Calculated properties

According to PBE+U, CrOCl [Pmmn] (remark: the magnetic order is undecided) has a net magnetic moment μ of 1.00 μB per atom. At the PBE level, Zr2V3Mn [R-3m] shows a net magnetic moment μ of 0.00 μB per atom.